compound & space group & case & theory & remark & result \\
\hline
RuCp2 adsorbed on bare NiSi(010), in the setting Pnma, whose b is the shortest axis & - & coverage 0.89 per nm², intact & r2SCAN+rVV10 & not checked against measurements; partly dissociated, with a bond stretched by over 18%; the thin slab distorts; the surface is metastable, as it has a lower form & energy of adsorption, negative when adsorption is favorable -2.29 eV \\
a-Ga-Zn-O (cation ratio Ga:Zn = 2:1) & - & Ga atom (bonded to 5 O; to 4 O without the defect; 3.39 Å from the defect) at an O vacancy (charge +2; the missing O was bonded to 2 Ga and 1 Zn; nearest metals Ga at 2.3 Å, Ga at 2.5 Å, Ga at 2.6 Å, Zn at 3.1 Å and Ga at 3.4 Å) & r²SCAN & not checked against measurements; a learned potential made the glass; without the cell's charged background, about 0.2 eV higher per unit of positive charge; with the core hole its sign may differ & initial-state Ga 1s core-level binding energy shift relative to the Ga average in the defect-free film 0.16 eV; initial-state Ga 1s core-level binding energy shift relative to the same atom in the defect-free structure 0.03 eV \\
amorphous Ga-Zn oxide (Ga:Zn = 5:1) & - & O atom (bonded to 2 Ga and 1 Zn; 3.31 Å from the defect) at an O vacancy (charge 0; the missing O was bonded to 3 Ga; nearest metals Ga at 1.5 Å, Ga at 1.5 Å, Ga at 2.4 Å, Ga at 2.9 Å and Ga at 3.3 Å) & HSE06 on r2SCAN geometries & such values missed their lab check; a learned potential made the glass & ¹⁷O quadrupole coupling C_Q (eQV_zz/h) 4.80 MHz \\
freestanding (001)-oriented tetragonal Hf0.5Zr0.5O2 (P42/nmc) thin film with a thickness of 8 cation layers & - & indexed on a 3.6 × 3.6 × 5.2 Å cell, Hf and Zr in alternate planes, with 2 H2O taken up on each face per 26 Å² cell & one-shot HSE06 on r2SCAN+rVV10 orbitals and geometries & not checked against measurements; it may have no barrier to the lower form; sensitive to the arrangement of H; only metastable & ionisation energy minus that of the adsorbate-free film (taken from the bulk valence band edge, mean of both sides) -2.44 eV \\
InGaZnO4 (IGZO) & P2/m, no. 10 & complex formed by a Li atom occupying a Zn lattice site and a F atom occupying an O lattice site, with its cations ordered, on the O site with 3 In + 1 Zn neighbours at a mean 2.12 Å, net spin 1 μB at charge +1 and 0 μB at charge 0, in a metastable form at charge +1 & HISS & such values missed their lab check & 1D effective phonon energy ħΩ, charge +1, +1/0 CCD 31 meV; relaxation energy in charge state 0, from the equilibrium geometry of charge state +1 1.43 eV; Huang-Rhys parameter for charge state 0, from the relaxed geometry of charge state +1 37; 1D effective phonon energy ħΩ, charge 0, +1/0 CCD 35 meV; emission FWHM at 0 K for electron capture in charge state +1 0.56 eV \\
InN (indium nitride) & - & nitrogen monovacancy (V_N), charge +1, no free-carrier scattering, 1e20 defects/cm³, averaged over directions & r2SCAN + T-matrix and Boltzmann transport & this method missed its lab check on dopants that give free carriers; the defect's scattering is probably a little low; a lower structure may have been missed; this charge state may not be the stable one & reduction in lattice thermal conductivity at 300 K 66 %; additional thermal resistivity at 300 K 16 m K/kW \\
a-Ga-Zn-O (cation ratio Ga:Zn = 1:1) & - & Ga atom (bonded to 4 O; 3.76 Å from the defect) at an O vacancy (charge 0; the missing O was bonded to 1 Ga and 2 Zn; nearest metals Ga at 1.5 Å, Zn at 1.6 Å, Zn at 1.7 Å, Zn at 3.5 Å and Zn at 3.6 Å) & HSE06 on r2SCAN geometries & such values missed their lab check; a learned potential made the glass & C_Q(⁷¹Ga) 15.3 MHz \\
the gas-phase oxidative addition IrCl(CO)3 + HI → IrHClI(CO)3 & - & - & CCSD(T)//ωB97X-D3(BJ) & the same calculation in ωB97M-V missed its lab check on transition metals' reaction enthalpies; the path may end in a higher isomer of the product & enthalpy of reaction at 298 K -72.7 kJ mol⁻¹ \\